{"formula": "CdSiF6", "sg": "R-3", "case": "-1% biaxial strain in the (10-10) plane", "xc": "DFT-LDA", "cell volume per atom [Å3/atom]": 11.3}
{"formula": "LaTlSe2", "sg": "P63/mmc", "xc": "DD-RSH-CAM", "theoretical energy gap [eV]": 2.36}
{"formula": "AuPtLa2", "sg": "R-3m", "xc": "PET-OMat-S (machine-learned potential)", "minimum optical phonon frequency ω_min at the Γ point (imaginary modes negative) [cm⁻¹]": 66.22}
{"formula": "VAu3S2Te2", "sg": "Cmm2", "xc": "DFT (PBEsol)", "remark": "without LO-TO splitting", "ω_max(Γ) [cm⁻¹]": 384}